- Hf2Ni6Pt (space group C2/m), (20-1) surface, no spin: r²SCAN work function 4.4 eV
- (11-20) trigonal ScMg2Au3 surface (space group P-3m1, No. 164): r²SCAN work function 3.9 eV
- (0001) trigonal Hf2O surface (space group P-31m, No. 162): r2SCAN+rVV10 work function 4.1 eV
- Y2AlH2 (space group I4/mmm), (101) surface: r²SCAN work function 3.5 eV
- (101) orthorhombic PrPdSn surface (space group Pnma, No. 62): r²SCAN work function 3.0 eV
- Pt6Si5 (space group P21/m), (20-1) surface: r²SCAN work function 4.9 eV
- (021) orthorhombic HfGaGe surface (space group Cmcm, No. 63): r2SCAN+rVV10 work function 4.2 eV
- Th5C4 (space group R-3m), (0001) surface: r²SCAN work function 3.6 eV